Calculated properties

We ran DFT (r2SCAN) on a two-dimensional crystal of PtSeTe (No. 164) (3 layers) and found that its DOS within ~0.2 eV of EF is 0.285 states/eV per atom.

We ran HSE12 on VNi3(0 0 1) surface (No. 59) (8.7 Å film) and found that its DOS within ~0.2 eV of EF is 0.444 states/eV per atom.

We ran DFT (PBEsol) on TiCrN(1 0 0) surface (No. 129) (7.3 Å film) (remark: doubtful) and found that its DOS within ~0.2 eV of EF is 0.620 states/eV per atom, its spin polarization around the Fermi energy is 12.71 % and its maximum local spin moment is 1.319 μ_B.

When a two-dimensional crystal of PtV2S6 (No. 12) (1 layer) is calculated with MGGAC, the DOS within ~0.2 eV of EF is 0.163 states/eV per atom.

When NiSi (No. 59) is calculated with WC, the DOS within ~0.2 eV of EF is 0.274 states/eV per atom and the Fermi velocity averaged over the Fermi surface is 5.865 10⁵ m/s.

When Ti2WRh (No. 123) is calculated with DFT (PBEsol), the DOS within ~0.2 eV of EF is 0.666 states/eV per atom, the Fermi velocity averaged over the Fermi surface is 3.895 10⁵ m/s, the modulus of rigidity (Hill average) is 78.21 GPa, the E_Hill is 208.7 GPa, the C11 is 291.3 GPa and the C12 is 198.9 GPa.

When MgLaAu2Zn2(11-20) surface (No. 164) (4.5 Å film) is calculated with vdW-DF3-opt1, the DOS within ~0.2 eV of EF is 0.752 states/eV per atom.

We ran TM on Mg3PtPd2Ga3(10-10) surface (No. 189) (18.0 Å film) and found that its DOS within ~0.2 eV of EF is 0.378 states/eV per atom.